Calculated properties

Calculations on Mn5Si3-type Y₅Si₃ with r2SCAN meta-GGA yield a product λ⟨ω²⟩ of EPC constant and mean square phonon frequency in r2SCAN, with any SOC correction of 109 meV² and an ωln of 13.3 meV.